Calculated properties

Crystal; Symmetry; Case; experiment; Functional; Calculated band gap [eV]
NbTaLi2O6; R-3; under biaxial strain of -1% in the (0001) plane; -; PBEsol; 2.88
ordered ZnS0.5Te0.5; P3m1; -; ZnS0.5Te0.5 (alloy): band gap = 2.36 eV; HSE06; 1.28
Mo2W2Se7Te; P3m1; under biaxial strain of +3% in the (0001) plane; -; GFN1-xTB (tight binding); 0.77
aluminium nitride; -; -; band gap = 6.2 eV (wurtzite, 300 K, direct); PBE0; 6.28